First-principles data

Solute Ag atoms in ZrC (Fm-3m) (rich limits from the elemental reference phases or the onset of spontaneous vacancy formation, neglecting secondary compound phases) was studied in PBEsol on r2SCAN geometries (remark: the same calculation in r2SCAN missed its lab check), where its equilibrium activation energy of diffusion by C vacancies, from its most stable site (Zr-rich) equals 3.11 eV and its equilibrium activation energy of diffusion by C vacancies, from its most stable site (C-rich) equals 4.08 eV.
Within LAK ΔSCF on r2SCAN geometries, an In atom (with a share of the trapped electrons; neighbours O at 2.17, 2.26, 2.30 and 2.36 Å; nearest metal Zn at 2.75 Å; 2.96 Å from the defect) at interstitial H (charge -1; as a hydroxyl; nearest metals In at 2.5 Å, In at 2.6 Å, Zn at 2.6 Å, Zn at 2.7 Å and Zn at 2.7 Å) in amorphous phase of In-Ga-Zn-O with 3:1:2 cation stoichiometry (remark: not checked against measurements; a learned potential made the glass; metals trap two of the electrons, and in HSE06 such forms are almost never as stable as charge +1; includes a lasting rearrangement of the glass; without the cell's charged background, about 0.2 eV higher per unit of positive charge) is found to have a core-level In 3d binding-energy shift (relative to its element's mean in the defect-free film) of -0.32 eV.